[r²SCAN on HSE06 geometries] monoclinic hafnium oxide, interstitial Li next to a substitutional In impurity at the Hf site, charge -1, spin 1/2, about C1 symmetry (remark: this charge is never the stable one): total spin-up minus spin-down population of the Hf atoms = 0.64 electrons, total spin-up minus spin-down population of the In atoms = 0.00 electrons, total spin-up minus spin-down population of the Li atoms = 0.01 electrons, total spin-up minus spin-down population of the O atoms = 0.35 electrons
[PBEsol on HSE06 geometries] zircon-type hafnium silicate, substitutional Ti impurity at the Hf site next to a substitutional P impurity at the Si site, charge -1, spin 1, about Cs symmetry: total spin-up minus spin-down population of the Hf atoms = 0.12 electrons, total spin-up minus spin-down population of the O atoms = 0.25 electrons, total spin-up minus spin-down population of the P atoms = 0.01 electrons, total spin-up minus spin-down population of the Si atoms = 0.03 electrons, total spin-up minus spin-down population of the Ti atoms = 1.59 electrons
[HSE06] HZO (HfZrO4) in Pc, no. 7, substitutional Mn impurity at the Hf site, polar orthorhombic phase, Hf and Zr in alternate (001) planes, charge 0, spin 3/2, about C1 symmetry: total spin-up minus spin-down population of the Hf atoms = 0.01 electrons, total spin-up minus spin-down population of the Mn atoms = 3.08 electrons, total spin-up minus spin-down population of the O atoms = -0.11 electrons, total spin-up minus spin-down population of the Zr atoms = 0.02 electrons